Calculated properties

PBE0-D3(BJ) on r2SCAN+rVV10 geometries gives one H2 molecule in glassy SnO₂ (at one cell's lowest site, centred 2.32 Å from the nearest atom of the undisturbed glass, closest contact H to O 2.01 Å) (remark: not checked against measurements; a learned potential made the glass; for the intact gas, which may also react with the glass) a solution energy (relative to the free gas, negative if bound) of 0.22 eV.

rev-vdW-DF2 on r2SCAN+rVV10 geometries predicts that one HCl molecule in glassy TiSi₂O₆ (at one cell's lowest site, centred 2.46 Å from the nearest atom of the undisturbed glass, closest contact H to O 1.63 Å) (remark: not checked against measurements; a learned potential made the glass; for the intact gas, which may also react with the glass) has a solution energy (relative to the free gas, negative if bound) of -0.19 eV.

PBEsol on r2SCAN geometries gives Mo_{Si} in titanium silicon carbide (space group No. 194) (remark: not checked against measurements) a Mo impurity formation energy, referenced to bulk Mo and bulk Si of 2.06 eV.

r2SCAN predicts that Sb on Sc's site in ScAl (space group Pm-3m) (rich limits set by the pure elements or spontaneous vacancies, ignoring other compounds) (remark: not checked against measurements; may not be converged with the cell's size) has a solution energy of Sb under Sc-rich conditions, relative to bulk Sb of 2.03 eV and a solution energy of Sb under Al-rich conditions, relative to bulk Sb of 1.05 eV.